Calculated properties

[PBEsol on HSE06 geometries] AlN (aluminum nitride), rhenium substituting for aluminum, charge -1, spin 5/2, about C3v symmetry, nucleus: Al with 4 N at 1.88 to 1.90 Å, 5.3 Å from the atom with the most spin, mean of 6 alike: ²⁷Al CQ = 2.01 MHz, Voronoi spin population of the atom = 0.003 electrons
[HSE06] alpha-alumina in R-3c, rhombohedral, carbon–calcium complex (C_Al–Ca_Al), charge -3, spin 1/2, about C1 symmetry, nucleus: Al with 3 O at 1.77 to 1.86 Å and 1 C at 2.04 Å, 2.04 Å from the atom with the most spin (remark: the sign means little, as η is near 1): ²⁷Al CQ = 6.24 MHz, nuclear quadrupole coupling asymmetry η = 0.96